- Mg3Ca2SrO6 in C2/m, No. 12: SevenNet-l3i5+D3(BJ) (machine-learned potential) bulk modulus K 114 GPa
- InPS3Se in P1, No. 1: DFT (PBEsol) ε∞ (isotropic average) 6.463, orientationally averaged refractive index in the long-wavelength limit 2.542